First-principles data

| crystal | case | functional | remark | E(q = +3, Req of q = +2) − E(q = +3, Req of q = +3) [eV] | Huang–Rhys factor S for relaxation in charge state +3 from the geometry of charge state +2 | effective vibrational quantum ħΩ at charge +3 along the generalized coordinate Q between charge states +3 and +2 [meV] | E(q = +2, Req of q = +3) − E(q = +2, Req of q = +2) [eV] | Huang–Rhys factor S for relaxation in charge state +2 from the geometry of charge state +3 | effective vibrational quantum ħΩ at charge +2 along the generalized coordinate Q between charge states +3 and +2 [meV] |
|---|---|---|---|---|---|---|---|---|---|
| m-HfO2 | Se_{O} center, O site, CN = 3 (Hf), d_avg = 2.08 Å, M = 1 μB (q = +3), 0 μB (q = +2) | DD-r²SCAN | it has rearranged away from the named sites; one charge is never the lowest (negative U); such values missed their lab check | 1.15 | 35 | 27 | 1.16 | 41 | 23 |